Calculated properties

1. Ti3PdPt2Ge2Si [Amm2, No. 38]: PBEsol energy of mixing from Ti3Pd3Ge2Si and Ti3Pt3Ge2Si in the P-62m structure -5.190 meV/atom